Computed values

With r²SCAN+rVV10, we obtain for cubic AlAs(110)/monoclinic Bi<sub>2</sub>In<sub>4</sub>S<sub>9</sub>(001) a work of separation of 1.17 J/m², a shortest distance across of 2.27 Å and an interface dipole of 0.0552 eV. With r²SCAN+rVV10, we obtain for Pm-3m FeRh(111) on Fm-3m Cu(111) a work of separation of 3.44 J/m², a shortest distance across of 2.41 Å and a contact potential of -0.359 eV. Calculations on body-centered tetragonal In(001)/hexagonal Sc<sub>5</sub>Si<sub>3</sub>(0001), lattice match 3 with r²SCAN+rVV10 yield a work of separation of 2.14 J/m², a shortest distance across of 2.75 Å and a contact potential of 1.62 eV. Calculations on tetragonal Mo<sub>2</sub>B(101)/bcc W(100), lattice match 4 with r²SCAN+rVV10 yield a work of separation of 5.87 J/m², a shortest distance across of 2.27 Å and a contact potential of -0.389 eV. With r²SCAN+rVV10, we obtain for cubic HoTl(111)/hexagonal Ru(0001) a work of separation of 3.11 J/m², a shortest distance across of 2.78 Å and a contact potential of -1.03 eV. Calculations on monoclinic Pb<sub>2</sub>O<sub>3</sub>(100)/rhombohedral SrCN<sub>2</sub>(01-12) with r²SCAN+rVV10 yield a work of separation of 0.835 J/m², a shortest distance across of 2.55 Å and an interface dipole of 0.233 eV. Calculations on P-62m Pd2Ge(10-10) on P-3m1 Ag2F(01-11) with r²SCAN+rVV10 yield a work of separation of 1.76 J/m², a shortest distance across of 2.34 Å and a contact potential of 0.0531 eV. Calculations on rhombohedral Bi(01-12)/zinc-blende AlSb(110) with r²SCAN+rVV10 (remark: this method failed a lab check: work of separation) yield a work of separation of 0.487 J/m². With r²SCAN+rVV10, we obtain for I41/amd Sn(100) on I4/mcm Ta2Si(101) a work of separation of 2.50 J/m², a shortest distance across of 2.60 Å and a contact potential of -0.0594 eV. With r²SCAN+rVV10, we obtain for cubic Na<sub>2</sub>S(111)/α-BaCu<sub>2</sub>S<sub>2</sub>(001) a work of separation of 0.902 J/m², a shortest distance across of 2.15 Å and an interface dipole of -2.84 eV. With r²SCAN+rVV10, we obtain for bcc W(110)/hexagonal NiSb(10-10), lattice match 2 a work of separation of 2.94 J/m², a shortest distance across of 2.50 Å and a contact potential of 0.390 eV. With r²SCAN+rVV10, we obtain for I4/mmm MoSi2(001) on Cc Cu2GeS3(010) (remark: this method failed a lab check: work of separation) a work of separation of 1.40 J/m². Calculations on trigonal Sc<sub>2</sub>C(01-11)/fergusonite NdNbO<sub>4</sub>(110) with r²SCAN+rVV10 (remark: this method failed a lab check: work of separation) yield a work of separation of 1.49 J/m². Calculations on rock-salt LiH(100)/tetragonal AlInAs<sub>2</sub>(112) [zincblende (110)] with r²SCAN+rVV10 yield a work of separation of 0.554 J/m², a shortest distance across of 1.72 Å and an interface dipole of -2.05 eV. Calculations on Pnma MoO3(100) on I-42d CuInS2(110) with r²SCAN+rVV10 yield a work of separation of 0.456 J/m², a shortest distance across of 2.01 Å and an interface dipole of 1.43 eV. Calculations on hexagonal Mg(0001)/hexagonal La(0001) with r²SCAN+rVV10 yield a work of separation of 1.52 J/m², a shortest distance across of 3.18 Å and a contact potential of 0.485 eV. With r²SCAN+rVV10, we obtain for cubic PbSe(111)/rhombohedral Ga<sub>2</sub>O<sub>3</sub>(0001) a work of separation of 0.822 J/m², a shortest distance across of 2.41 Å and an interface dipole of -0.328 eV. Calculations on stannite Ag<sub>2</sub>ZnSnS<sub>4</sub>(001)/tetragonal SrO<sub>2</sub>(001) with r²SCAN+rVV10 yield a work of separation of 0.418 J/m², a shortest distance across of 2.61 Å and an interface dipole of 0.467 eV. Calculations on hexagonal BaNiO3(11-20) on top of cubic SrTe(100) with r²SCAN+rVV10 yield a work of separation of 0.889 J/m², a shortest distance across of 2.46 Å and an interface dipole of -0.182 eV. Calculations on tetragonal Mn<sub>2</sub>Au(110)/hexagonal Ru(0001) with r²SCAN+rVV10 yield a work of separation of 4.38 J/m², a shortest distance across of 2.68 Å and a contact potential of -0.388 eV. Calculations on cubic CdS(110)/hexagonal MoSe<sub>2</sub>(0001) with r²SCAN+rVV10 yield a work of separation of 0.269 J/m², a shortest distance across of 3.37 Å and an interface dipole of 0.219 eV. With r²SCAN+rVV10, we obtain for orthorhombic AlGaN<sub>2</sub>(010) [wurtzite (10-10)]/monoclinic BaBiO<sub>3</sub>(001) a work of separation of 1.16 J/m², a shortest distance across of 1.94 Å and an interface dipole of 2.27 eV. Calculations on tetragonal AlInP<sub>2</sub>(112) [zincblende (110)]/cubic Cu<sub>3</sub>TaSe<sub>4</sub>(110) with r²SCAN+rVV10 yield a work of separation of 0.902 J/m², a shortest distance across of 2.19 Å and an interface dipole of 0.453 eV. Calculations on fcc Cu(111)/orthorhombic BeSiN<sub>2</sub>(100) with r²SCAN+rVV10 (remark: this method failed a lab check: work of separation) yield a work of separation of 2.14 J/m².